DFT results

AlNaSiSe₄ (I-4, no. 82)
functional: PET-OMat-S (machine-learned potential)
elastic constant C44: 14.86 GPa
Poisson's ratio from the Hill-averaged bulk and shear moduli: 0.290
longitudinal wave velocity of the polycrystalline aggregate: 3.226 km/s
S-wave velocity of the polycrystalline material: 1.754 km/s
Debye temperature Θ_D from the average sound velocity: 193.3 K

TeBr3 (Cm), at 1 GPa
functional: LC-ωPBE
computed band gap: 7.3 eV

Cr₃Rb₃Te₅S (Cm, no. 8)
functional: DFT (r2SCAN)
maximum zone-centre phonon frequency ω_max of the modelled cell: 254.0 1/cm
largest local magnetic moment (spin contribution): 3.222 μB
mixing energy relative to RbCrS₂ and RbCrTe₂ in the R3m structure: 32.02 meV per atom

GaBiSeO₆ (P312, no. 149), lattice parameters set to BiGaTeO₆ values
functional: DFT (r2SCAN)
total (electronic + ionic) dielectric constant: 95

Hf2WAl3 (R-3m), +3% uniaxial strain along [0001], other dimensions held
functional: PET-OMAD-S (machine-learned potential)
min. optical phonon freq. at Γ (imag. as negative): 88.93 1/cm

CaAuPtGe₂ (calcium gold platinum germanide) (I-4m2, no. 119)
functional: DFT-PBEsol
remark: without LO-TO splitting
highest phonon wavenumber at q = 0 (without LO–TO splitting): 249 1/cm

In2AlGaSe4 (C2)
functional: DFT-PBEsol
min. optical phonon freq. at Γ (imag. as negative): -26.17 1/cm

B2 CoAl (Pm-3m)
functional: PBEsol+SOC
density of states N(E) averaged over approximately E_F ± 0.2 eV: 0.473 states/eV per atom